Calculated properties

At the HSE06 level, interstitial Rh in β-silicon nitride in P63/m, #176 (charge +2, spin 1/2, about Ci symmetry, nucleus: Si with 4 N at 1.72 to 1.80 Å, 3.45 Å from the atom with the most spin, mean of 2 alike) (remark: the isotropic part lacks core polarization) shows a smallest-magnitude principal value of the ²⁹Si hyperfine tensor of 0.58 MHz, an intermediate-magnitude principal value of the ²⁹Si hyperfine tensor of 1.45 MHz and a largest-magnitude principal value of the ²⁹Si hyperfine tensor of 1.50 MHz.